Calculations on the recoil ejection of F from the surface of Si(110) with singly terminated top-layer atoms (7.2 per nm² carrying F instead of H, any others keeping H) (outward normal impulse on the fluorine atom, bound to 1 surface silicon atom and recessed 0.03 Å from the highest atom, recoil energy 7.181 eV, one trajectory in a 1.25 nm² cell at 0 K) with r2SCAN molecular dynamics yield a magnetic moment within the F's atomic spheres (at 6.55 fs) of 0.00 μB, a magnetic moment within the F's atomic spheres (at 14.22 fs) of 0.00 μB, a magnetic moment within the F's atomic spheres (at 23.14 fs) of 0.00 μB, a magnetic moment within the F's atomic spheres (at 33.64 fs) of 0.44 μB, a magnetic moment within the F's atomic spheres (at 48.64 fs) of 0.55 μB and a magnetic moment within the F's atomic spheres (at 66.64 fs) of 0.59 μB.